{"formula": "Co1 Mn1 Se2", "sg": "No. 115", "case": "sheet, layer number N = 1", "xc": "r²SCAN+rVV10", "remark": "doubtful", "work function [eV]": 5.28}
{"formula": "U2N2Te", "sg": "I4/mmm", "case": "(101) surface, 7.3 Å film", "xc": "r2SCAN", "work function [eV]": 2.52}
{"formula": "Ir1 La1 Rh1 Sb2(100) slab", "sg": "No. 129", "case": "9.1 Å thin film", "xc": "vdW-DF-cx", "work function [eV]": 3.93}
{"formula": "ordered Mg2Si0.25Sn0.75", "case": "(111) film, roughly 12 Å in thickness, outermost Mg sites occupied by Hg", "xc": "HLE16", "remark": "doubtful", "work function [eV]": 4.87}
{"formula": "La2 Ni1 Y1(001) slab", "sg": "No. 62", "case": "9.4 Å thin film", "xc": "r2SCAN", "work function [eV]": 3.00}
{"formula": "Ag1 Au1 Sr1(110) slab", "sg": "No. 62", "case": "4.0 Å thin film", "xc": "HSE06", "work function [eV]": 2.97}
{"formula": "Ge2 La1 Mg1 Pd2(10-10) slab", "sg": "No. 164", "case": "3.7 Å thin film", "xc": "v2-sregTM", "work function [eV]": 4.15}
{"formula": "YScSb2", "sg": "Pmmn", "case": "(100) surface, 8.4 Å film", "xc": "PBEsol", "work function [eV]": 4.06}
{"formula": "In4 Sn5(010) slab", "sg": "No. 12", "case": "9.6 Å thin film", "xc": "r2SCAN", "work function [eV]": 4.08}
{"formula": "MoIr3", "sg": "P63/mmc", "case": "(0001) surface, 6.6 Å film", "xc": "r2SCAN", "work function [eV]": 5.40}
{"formula": "Ge1 Ru2 Ti1", "case": "(110) film, roughly 8 Å in thickness, outermost Ge sites occupied by Sn", "xc": "r2SCAN", "work function [eV]": 4.30}
{"formula": "Bi1 S2 Sc1(010) slab", "sg": "No. 15", "case": "9.1 Å thin film", "xc": "BEEF-vdW", "work function [eV]": 4.54}